r2SCAN+rVV10 run on glassy La2Si2O7, reaction La-O + HCl → La-Cl + H-O of one molecule with one La-O bond, product configuration, at one 2.43 Å La–O bond chosen for a low transition state, attacked La bonded to 9 O, leaving O bonded to 1 Si and 2 La at 103° and 110° to it (remark: a learned potential made the glass; other bonds change too; the molecule falls apart with no barrier; the attacked bond doesn't fully break) finished: distance from the attacked La to the leaving O = 2.68 Å, distance from the attacked La to the molecule's Cl = 3.22 Å, distance from the molecule's Cl to the transferred H = 2.33 Å, distance from the leaving O to the transferred H = 0.98 Å
r2SCAN+rVV10//rev-vdW-DF2 run on HCOOH* decomposition to HCOO* + H* over Ir(211) in the presence of coadsorbed ethylcyclopentadienyl (EtCp) at 1.6 nm⁻², surface cell area 1.82 nm² (remark: the same calculation in rev-vdW-DF2 missed its lab check on clean surfaces' barriers; the clean surface's cell may differ in width) finished: energy of the transition state less that on the clean surface, both relative to the gas = -0.11 eV
r2SCAN+rVV10 run on glassy MgSiO3, reaction Mg-O + H2 → Mg-H + H-O of one molecule with one Mg-O bond, reaction at one typical 1.99 Å bond, where the attacked Mg has 5 O ligands and the departing O binds 1 Si and 2 Mg at 121° and 145° to that bond (remark: a learned potential made the glass; the attacked bond doesn't fully break) finished: computed gap of the cell at Γ (in the product) = 3.64 eV
HSE06 hybrid DFT run on H-decorated O vacancy near the interface of amorphous ZrO2 on amorphous SiO2, 1.2 Å from interface 1 on the amorphous ZrO2 side (remark: one site in one model; the defect moves or rebonds away from this site; a lower structure may be missing; the passivant doesn't stay bonded at the defect; includes a wider rearrangement of the stack; not checked against measurements) finished: binding energy (positive if bound) relative to a free H atom (charge +2 before and after) = 0.94 eV
rev-vdW-DF2 run on SiH3* on Mo3Si(110) (Si-terminated) with 17.7 F per nm² pre-adsorbed, surface cell area 1.35 nm² (remark: the surface itself rearranges; the layer rearranges into a higher form than its reference, and a lower one may exist) finished: shortest bond from adsorbate Si to surface Si = 2.40 Å, longest Si-H bond length within the adsorbate = 1.49 Å
ωB97M-V//r2SCAN+rVV10 with a CCSD(T) cluster correction run on β-Si3N4(0001) with 6.0 × 10^14 cm⁻² NH2 and 6.0 × 10^14 cm⁻² NH, etch step (*N)2(*NH)Si(NH2) + HF(g) + MeOH(g) → (*N)2(*NH)SiF + CH3OH(g) + NH3(g) (HF replacing NH2, with MeOH as the proton's relay), 1.50 nm² surface cell (remark: not checked against measurements) finished: reaction energy (from the separated reactants to the separated products) = -0.99 eV, reaction energy (from the separated reactants to the adsorbed products, before desorption) = -1.77 eV, desorption energy of both gaseous products = 0.78 eV
HSE06 hybrid DFT run on C on N's site with added H near the interface of Al2O3 on GaN(0001), d = 4.1 Å into GaN, interface 1: Ga-polar GaN(0001)/Al2O3 (remark: one site in one model) finished: net spin moment (charge state +1) = 1 μB, largest Hirshfeld spin of one atom, on C (charge state +1) = 0.43 μB
rev-vdW-DF2//r2SCAN+rVV10 run on initially clean Cu2O(111) with 0.8 adsorbed HBr molecules per nm², reaction HBr(g) → HBr(surface, split or whole), 1.24 nm² surface cell (remark: not checked against measurements; a rebuilt layer, which a real surface needn't reach; its electronic state is in doubt) finished: mean reaction energy (from zero up to this coverage) = -2.36 eV